MgLa3Al2 [P-3m1], Zr substituting for La (next to 4 Al and 4 Mg), 1 in 18 / rev-vdW-DF2 (remark: doubtful: it includes the strain energy of another functional's geometry) / substitution energy: 0.55 eV
Ta2GaC MAX phase [P63/mmc], Bi substituting for Ta, 1 in 16 / PET-OMat-S (machine-learned potential) / substitution energy: 5.31 eV
V12AuSi3 [Pmmm], Ta substituting for V (site 4 of 5), 1 in 24 / r²SCAN / substitution energy: 0.36 eV
PtIn2 [Fm-3m], point defect Cr(Pt), 1 in 8 / LDA (remark: doubtful: it includes the strain energy of another functional's geometry) / substitution energy: 3.46 eV